[optB88-vdW] Cu4RhTi [F-43m], Nb on the Ti site, 1 in every 4 substituted (remark: doubtful: it includes the strain energy of another functional's geometry): substitution energy E_sub = 0.34 eV